Formula, Symmetry, System, Theory, CBM depth below vacuum [eV], lab value
rock-salt PbTe, -, "(001) slab, film thickness 16.4 Å", PBE, 3.76, PbTe (Fm-3m): electron affinity 4.7 eV
AlN, Fm-3m, "(110) surface, 15.7 Å film", LDA, 3.53, AlN (P63mc): electron affinity 1.9 eV